Computed values

| compound | space group | system | theory | remark | result |
|---|---|---|---|---|---|
| C-type Y2O3 | - | H-Al pair (H_i–Al_Y), in its lowest form at each charge | DD-r²SCAN | the pair may not be bound; not checked against measurements | ε(+/-) − E_v 4.49 eV; pressure coefficient of the (+1/-1) transition level relative to the valence band maximum -13 meV/GPa; pressure coefficient of the (+1/-1) transition level relative to the conduction band, as depth below the CBM 42 meV/GPa |
| bare silicon (001) surface with a 2×1 reconstruction | - | band of the Si-C stretch of CH3 bonded to Si (mixed with the wag of SiH2 bonded to C and Ge; one mode per cell) at the reacting site after the step SiH3CH3(g) → SiH2CH3* + H* (at the two atoms of one dimer (bare Si and bare Ge)), 2.4 nm² cell | rev-vdW-DF2 | the product may have lower forms | harmonic normal-mode frequency 687 1/cm |
| the aqueous cleavage of the Si-O bond of Si(CH3)(OH)2-OSiH3 (a cluster model of a low-k organosilicate) by acid hydrolysis with H3O⁺ | - | 3 further explicit waters, etchant at 1 mol/L, associative path | LC-ωPBE-D3(BJ)/SMD//B3LYP-D4 | this method missed its lab check; probably too high, as the hydronium must stay beside the bond | free energy of the pre-reaction complex with respect to the isolated reactants at 25 °C 32.1 kJ/mol; Gibbs free energy of the first transition state (Si-O bond formation and 2 H transfers) relative to the separated reactants at 25 °C 88.0 kJ/mol; Gibbs energy of the addition intermediate at 25 °C measured from the isolated reactants 87.9 kJ/mol; G(TS2) − G(separated reactants) for Si–O bond breaking with H transfer at 25 °C 88.7 kJ/mol; G(product complex) − G(separated reactants) at 25 °C 45.5 kJ/mol |
| the gas-phase reaction PdMe2(PMe3)2 → PdMe2(PMe3) + PMe3 | - | - | PBE0-D3(BJ) | not checked against measurements | DH_298 (bond dissociation enthalpy) 146.2 kJ/mol; ΔrS(298 K, 1 bar) 201 J/(mol K) |
| non-crystalline HfO2 with 6.7 surface OH groups per square nanometer | - | reaction O-H* + Hf(MeCp)2Me2 → O-Hf(MeCp)2Me* + CH4 (Hf(MeCp)2Me2 = dimethylbis(methylcyclopentadienyl)hafnium) at a full inhibitor layer of bis(dimethylamino)dimethylsilane (bound by SiMe2(NMe2)2 + H* → SiC4H12N* + C2H7N; 1.7 per nm²), 1.19 nm² cell | optB88-vdW//r²SCAN+rVV10 | not checked against measurements; crowded by its periodic images; one patch of a glass that a learned potential made | barrier height measured from the adsorbed state 1.80 eV |
| Ru(TMM)(p-cymene)/H2 thermal ALD process for Ru on Ru(0001) | - | doses: 10 Pa for 2 s then 100 Pa for 10 s, with 5 s purges, cymene: p-cymene, tmm: trimethylenemethane | a mean-field microkinetic model on optB88-vdW//rev-vdW-DF2 (worse than guessing on published processes) | this model missed its lab check; the model has no sink for the precursor's carbon, so any that stays limits growth; self-limited growth, with solid C favoured | net growth per cycle of ruthenium at a deposition temperature of 300 °C 0.21 atoms/nm²; net growth per cycle of ruthenium at a deposition temperature of 400 °C 0.52 atoms/nm² |
| isolated neutral I–Ba atom pair | - | lowest electronic state found, relative to the separate atoms | scalar-relativistic MP2 | not checked against measurements | interaction potential at an internuclear distance of 1 Å 352.0 eV; interaction potential at an internuclear distance of 1.1 Å 241.6 eV; interaction potential at an internuclear distance of 1.2 Å 170.1 eV; interaction potential at an internuclear distance of 1.3 Å 121.5 eV; interaction potential at an internuclear distance of 1.4 Å 87.10 eV; interaction potential at an internuclear distance of 1.5 Å 62.75 eV |
| Cu(111) (clean surface) | - | Al atom (in C3H11AlN; bonded to 2 H and N, and to 3 Cu of the surface) of reacted AlH3(NMe3) (split into C3H11AlN (on Cu) and H (on Cu)), coverage 1.14 per nm² | PBEsol ΔSCF on r²SCAN+rVV10 geometries | not checked against measurements; other products may be lower | core-level Al 2p3/2 binding-energy shift (relative to Al bonded to 3 H and N in gaseous AlH3(NMe3), after adding the adsorbate-free surface's work function) -0.56 eV |
| isolated neutral Kr–Cd atom pair | - | lowest electronic state found, spin-unrestricted | scalar-relativistic r²SCAN | - | number of unpaired electrons (n_α − n_β) at r = 1.3 Å 0.00; number of unpaired electrons (n_α − n_β) at r = 1.4 Å 0.00; number of unpaired electrons (n_α − n_β) at r = 1.5 Å 0.00; number of unpaired electrons (n_α − n_β) at r = 1.6 Å 0.00; number of unpaired electrons (n_α − n_β) at r = 1.8 Å 0.00; number of unpaired electrons (n_α − n_β) at r = 2 Å 0.00 |
| gaseous BCl2(NCMe) | - | name: (acetonitrile)dichloroboron | ωB97M-V//ωB97X-D3(BJ) | not checked against measurements | electron affinity E(optimized neutral) − E(optimized anion) 1.58 eV |
| gas-phase reaction Ga(acac) → Ga + acac | - | acac: acetylacetonato | CCSD(T)//PBE0-D3(BJ) | not checked against measurements | DH_298 (bond dissociation enthalpy) 414.1 kJ/mol |
| amorphous WO3 with 4.1 OH/nm² (model of the native oxide on W) | - | reaction OH* + Hacac → acac* + H2O (Hacac = acetylacetone (enol)), 1.46 nm² cell, gas at 10 Pa | transition-state theory on optB88-vdW//r²SCAN+rVV10 | r2SCAN+rVV10 missed its lab check on sticking probabilities; one patch of a glass that a learned potential made; other bonds change too; with estimated vibrations | log10 of the site-normalized net reaction rate in s⁻¹ at 150 °C, with competing channels neglected -4.9; log10 of the site-normalized net reaction rate in s⁻¹ at 250 °C, with competing channels neglected -4.3; log10 of the site-normalized net reaction rate in s⁻¹ at 350 °C, with competing channels neglected -3.8; log10 of the site-normalized net reaction rate in s⁻¹ at 450 °C, with competing channels neglected -3.5 |
| Gd-doped polar orthorhombic ZrO2 (Pca2₁) with Gd on 6.25% of cation sites and charge-compensating vacancies on 1.56% of O sites | - | (111) film at -2% biaxial strain, one quasi-random Zr30Gd2O63 cell, uniform polarization reversal with the polar and spacer layers swapping roles | r²SCAN+rVV10 | the polar phase is strongly distorted; 4f levels left out | transition-state volume per cation 33.85 Å³; computed electronic band gap (at the transition state) 4.35 eV |
| diamond-cubic Ge | Fd-3m | vacancy of Ge next to a vacancy of Ge, at the measured lattice, charge -3, spin 1/2, about C1 symmetry, nucleus: Ge with 3 Ge at 2.50 to 2.52 Å, 5.36 Å from the atom with the most spin | PBEsol on HSE06 geometries | probably depends on the cell's size; sensitive to the k-mesh | spin density integrated over the atom's Voronoi cell 0.031 electrons |
| amorphous Si3N4 with 4.3 NH2 and 4.3 NH per nm² | - | reaction C5H7O2* + H2 → Hacac + H* at a full inhibitor layer of acetylacetone (enol) (bound by Hacac + NH2* → C5H7O2* + NH3; 3.4 per nm²), 1.16 nm² cell, gas at 10 Pa | transition-state theory on optB88-vdW//r²SCAN+rVV10 | r2SCAN+rVV10 missed its lab check on layers' densities and losses; its edge-sharing tetrahedra may be unusually reactive; one patch of a glass that a learned potential made; the slab has a lower form | Arrhenius activation energy of the gaseous product's desorption step, 250 °C 0.73 eV; decadic logarithm of the rate constant for release of the gaseous product from the surface in s⁻¹ at 250 °C 10.1 |
| hexagonal ZnO (P63mc) in which F substitutes for 2.08% of the O (dopant concentration 8.8×10²⁰ cm⁻³) | - | periodic array of neutral dopants, at the undoped r2SCAN lattice, no spin-orbit coupling | TASK on r²SCAN geometries | not checked against measurements | VBM shift upon doping, with host-core alignment -0.018 eV; retained spectral weight at the valence band maximum (VBM) 94 %; F character at the top of the valence band 0.1 %; doping-induced conduction band edge shift (aligned at the host cores) -0.085 eV; CBM spectral weight 99 %; F character at the bottom of the conduction band 0.5 % |